Calculated properties

At the DFT-r2SCAN level, the Σ3 (112)[1-10] symmetric tilt grain boundary in bcc Mo (pulled along its normal at 0 K with the lateral lattice held, 20-site bicrystal 2.7 Å across at its narrowest with boundaries 13 Å apart, 450 eV cutoff) shows a mean lateral stress (at the highest normal stress, tension positive) of 25.4 GPa and a shear stress on the boundary plane (at the highest normal stress) of 0.0 GPa.